First-principles data

At the optB88-vdW level, monoclinic HfMo₂Si₈Ti (Pm, #6) shows a DOS within ~0.4 eV of E_F of 0.403 states/eV per atom.